| crystal | case | functional | remark | areal density of contacts between nitrogen in the film and zirconium in the electrode [per nm²] | shortest N(film)–Zr(electrode) distance [Å] | average N(film)–Zr(electrode) bond length [Å] | areal density of contacts between gallium in the film and zirconium in the electrode [per nm²] | shortest Ga(film)–Zr(electrode) distance [Å] | average Ga(film)–Zr(electrode) bond length [Å] |
|---|---|---|---|---|---|---|---|---|---|
| zero-bias junction of w-Ga0.67Sc0.33N(0001) with Zr-terminated ZrN(111) on both sides | 8 cation planes thick, ordered alloy with zigzag chains of the rarer cation, rock-salt ZrN strained to fit the film, single domain, at the interface that the polarization points away from | r²SCAN+rVV10 | not checked against measurements; an interface reacted | 31.7 | 2.42 | 2.49 | 21.1 | 3.01 | 3.02 |